First-principles data

[r2SCAN] SrZrTeO6 in P312: longitudinal piezoelectric e constant maximised over direction = 0.21 C/m2, maximum longitudinal piezoelectric strain coefficient = 2.3 pC/N, largest shear piezoelectric strain coefficient = 4.8 pC/N, hydrostatic d coefficient magnitude = 0.0 pC/N, piezoelectric voltage constant g33 maximized over crystal orientation = 20.8 mV m/N, highest electromechanical coupling constant K² (thickness mode) = 0.2 %
[r2SCAN+U] Rb2NiF4 in I4/mmm, at 300 K: phonon frequency below which 50% of the heat is carried = 40 cm⁻¹, phonon frequency below which 90% of the heat is carried = 161 cm⁻¹
[r2SCAN] SrWN3 in C2/m, for T = 300 K: v_median of heat carriers along the axis of largest κ = 2.2 km/s, median relaxation time τ of the heat carriers in the direction of maximum thermal conductivity = 12 ps
[r2SCAN + SOC] 1T-ZrS2 in P-3m1 (remark: The undoped crystal's own electrons and holes change the coefficient by 10 μV/K or more up to 10¹⁸ per cm³ at 900 K, and the second set's often at heavier doping and lower temperature too. Those values hang on the gap, and on giving electrons and holes the same relaxation time. r2SCAN usually makes a gap too narrow. HSE06 gives these bands a gap of 1.66 eV): undoped Seebeck coefficient α at 600 K (scattering rate ∝ DOS) = 215 μV K⁻¹, undoped Seebeck coefficient α at 900 K (scattering rate ∝ DOS) = 210 μV K⁻¹
[r2SCAN] SrMg2Pd in Cmcm: plasma energy ħω_p = 4.5 eV, root-mean-square Fermi velocity = 0.58 ×10⁶ m/s, ω_log = 12 meV, coupling-weighted RMS phonon energy = 17 meV, EPC constant λ × second moment of the phonon energy ⟨ω²⟩ = 87 meV², phonon energy ħω where cumulative λ(ω) reaches λ/2 = 12 meV
[r2SCAN] Li2TaNbO6 in R3: single-crystal elastic constant C15 = 0.7 GPa
[r2SCAN] Sr5(BO3)3Br in C222_1 (remark: signs depend on the cell's orientation): NLO coefficient d14 = 0.64 pm/V
[r2SCAN + SOC] AuGa5Te8 in C2 (remark: The undoped crystal's own electrons and holes change the coefficient by 10 μV/K or more up to 10¹⁸ per cm³ at 300 K, up to 10¹⁹ at 600 K and up to 10²⁰ at 900 K, and the second set's often at heavier doping and lower temperature too. Those values, of which some even have their sign reversed, hang on the gap, and on giving electrons and holes the same relaxation time. r2SCAN usually makes a gap too narrow. HSE06 gives these bands a gap of 0.44 eV): intrinsic σ/τ at 300 K = 0.082 ×10¹⁸ per Ω m s, intrinsic σ/τ at 600 K = 0.80 ×10¹⁸ per Ω m s, intrinsic σ/τ at 900 K = 2.4 ×10¹⁸ per Ω m s